Sc2GeTiO7 (Cm) / r²SCAN / E_f: -3.20 eV per atom